Calculated properties

Formula; Symmetry; Theory; Bulk modulus K [GPa]
SnPtRh2; Pmmn, #59; r2SCAN meta-GGA; 219
BiCuO3; R3c; r²SCAN+U; 125
L21 Fe2CrGa; Fm-3m; DFT (PBEsol); 247
Nb4Fe5Ge3; C2/m; r2SCAN meta-GGA; 176